Simulation summary

crystal & symmetry & theory & ΔE_f [eV/atom] & expt. \\
\hline
monoclinic Cr2PtRh8 & No. 12 & r2SCAN meta-GGA & -0.09 & - \\
trigonal AsCuO6Te & No. 163 & r2SCAN meta-GGA & -0.96 & - \\
orthorhombic Ag2Ba5ORh & No. 36 & r2SCAN meta-GGA & -0.76 & - \\
trigonal O6PaTaV & No. 163 & r²SCAN+U & -3.15 & - \\
monoclinic AgCuP2Rb4 & No. 12 & r²SCAN+rVV10 & -0.40 & - \\
monoclinic O6SrW2 & No. 12 & r²SCAN+U & -2.47 & - \\
hexagonal Au5Eu & No. 191 & r2SCAN meta-GGA & -0.47 & - \\
cubic Ba2BiO6Ru & No. 225 & r2SCAN meta-GGA & -2.04 & - \\
hexagonal Al3Co2Y & No. 191 & r2SCAN meta-GGA & -0.46 & - \\
monoclinic BaI6U & No. 9 & r²SCAN+rVV10 & -1.42 & - \\
monoclinic Br2Cl2In2Pb & No. 12 & r²SCAN+rVV10 & -0.98 & - \\
trigonal CaNpO6Ti & No. 163 & r²SCAN+U & -3.19 & - \\
weberite-type Ag2MgCrF7 & Imma & r²SCAN+U & -2.61 & - \\
trigonal Ba3N2 & No. 164 & r²SCAN+rVV10 & -0.60 & Ba3N2 (phase not stated): formation enthalpy -86.9 kcal/mol, or -0.754 eV/atom (298 K) \\
monoclinic Ba4ISbTe2 & No. 10 & r²SCAN+rVV10 & -1.87 & - \\
orthorhombic GdNpOP & No. 26 & r2SCAN meta-GGA & -2.06 & - \\